Calculated properties

formula & case & functional & remark & result \\
\hline
reaction NiCp2* → Ni(Cp)* + (Cp)* on Ni/Si-terminated NiSi(111) precovered with 5.2 CH3 per nm² & 1.54 nm² surface supercell & optB88-vdW//rev-vdW-DF2 & the same calculation in rev-vdW-DF2 missed its lab check on clean surfaces' barriers; a lower path, on which other bonds change too, may exist; DFT didn't follow the whole path; the saddle is mainly another motion than the bond's breaking & energy barrier for the surface reaction from the adsorbed initial state 1.78 eV; transition-state energy referenced to the vapour-phase reactant 1.22 eV \\
the reaction CoCp(CO)2* → Co(cyclo[CCHCHCHCH])(CO)2* + H* on Co/Si-terminated CoSi(100) precovered with 2.6 N(CH3)2 per nm² & 1.56 nm² cell & rev-vdW-DF2 & this method missed its lab check on clean surfaces' barriers; an adsorbed state may be short-lived & energy barrier for the surface reaction from the adsorbed initial state 0.20 eV \\